Simulation summary

WZ AlAs / PBE+D3(BJ) / calculated largest Eg near the Fermi energy: 1.676 eV / calculated HOMO-LUMO energy gap ΔEHL: 1.676 eV; vs observed: AlAs (F-43m): band gap 2.17 eV (300 K, indirect)